First-principles data

1. SrCoO6I (space group P312): PET-OMat-S (machine-learned potential) (remark: without LO-TO splitting) highest zone-center phonon frequency 663 cm-1
2. magnesium cadmium selenide (MgCd₄Se₅) (space group I-4, No. 82), on the lattice of MgCd4S5: DFT (PBEsol) calculated band gap 1.20 eV
3. Ta₂TiSi₃C₆ (space group P3m1, No. 156): r2SCAN+SOC density of states within about 0.4 eV of the Fermi level 0.285 states/eV per atom
4. TaMo₄ intermetallic (space group R-3m, No. 166): HSE06 hybrid DFT volume 15.8 Å³/atom
5. lithium lutetium ruthenium hydride (LiLuRuH₆) (space group F-43m, No. 216): r2SCAN+D3(BJ)-ATM formation energy -0.63 eV/atom
6. YCd₂PO₆ (space group R-3, No. 148): DFT (PBEsol) mean electron effective mass 0.33 m_e
7. PbSb2O6-type CaSb₂O₆, -1.5% biaxial strain in the (0001) plane: DFT (PBEsol) mean electron effective mass 0.40 m_e
8. In₂GaP₂Sb (space group P3m1, No. 156): DFT (PBEsol) lowest optical phonon at the zone centre (negative if imaginary) 34.30 cm⁻¹
9. potassium sodium copper selenide (KNaCu₂Se₂) (space group P-3m1, No. 164): HISS calculated band gap 1.73 eV
10. Sr₂Au₃Sn intermetallic (space group R-3m, No. 166): vdW-DF2 calculated band gap 0.00 eV
11. lead copper zinc oxide (Pb₂CuZnO₄) (space group P4/mmm, No. 123): r2SCAN meta-GGA density 7.997 g/cm³, mean distance to the nearest neighbour 2.021 Å, lattice constant a 3.827 Å, lattice constant c 8.609 Å, mean distance from the Pb site to its 8 nearest neighbours 2.706 Å
12. TiNbGa6 (space group P4/mmm), on the lattice of TiNbAl6: r2SCAN meta-GGA resistivity from phonons at 300 K (in the basal plane) 20.77 μΩ cm, resistivity from phonons at 300 K (along c) 23.91 μΩ cm, electron-phonon coupling constant λ 0.172, electrons' mean free path at 300 K 12.79 nm
13. half-Heusler NbIrSn: HSE06 hybrid DFT calculated smallest direct gap 1.844 eV
14. W2TiC3 (space group Cm): r2SCAN+SOC volume 10.5 Å³/atom
15. Zn4SSeTe2 (space group P3m1): r2SCAN meta-GGA density 5.256 g/cm³, mean distance to the nearest neighbour 2.480 Å, lattice constant a 4.118 Å, lattice constant c 13.51 Å, mean distance from the Zn site to its 4 nearest neighbours 2.529 Å
16. thallium indium selenide (TlInSe₂) (space group R3m, No. 160): r2SCAN meta-GGA formation energy -0.65 eV/atom